Simulation summary

Ba3 I2 Si1 (#70) by r2SCAN+rVV10 → formation energy -1.34 eV atom⁻¹
chalcopyrite AuInTe2 by r2SCAN+rVV10 → formation energy -0.24 eV atom⁻¹
FeSiB (Pnnm) by r²SCAN → formation energy 0.04 eV atom⁻¹
Sb2 Se1 (#164) by rev-vdW-DF2 → formation energy -0.14 eV atom⁻¹
O12 Te1 Tl6 (#148) by r²SCAN → formation energy -0.89 eV atom⁻¹
strontium silver germanide SrAg2Ge2 (#139) by r²SCAN → formation energy -0.37 eV atom⁻¹
sodium scandium selenide NaScSe2 (#166) by r²SCAN → formation energy -1.84 eV atom⁻¹
Zr5Bi (Cmmm) by r²SCAN → formation energy -0.16 eV atom⁻¹